Compound & Space group & Case & Method & Remark & Result \\
\hline
Zr5Rh2Pt & Fmmm & neutral Rh vacancy, 32-atom cell, from the pure elements & PET-OMat-S (machine-learned potential) & - & formation energy 2.13 eV \\
monoclinic Li2CaBr4 & C2/m & (110) surface plane, 16.2 Å film & TASK & - & electron affinity (EA) 0.97 eV \\
La2HfZrPt2 & Ibam & (001) surface, 9.3 Å film & DFT-HSE06 & doubtful: it includes the strain energy of another functional's geometry & surface energy per unit area 1.38 J m-2 \\
In5GaTe4Se2 & P3m1 & neutral Te vacancy (site 4 of 4), 36-atom cell & SOGGA & - & N(E) within ~0.4 eV of EF 0.373 states/eV per atom \\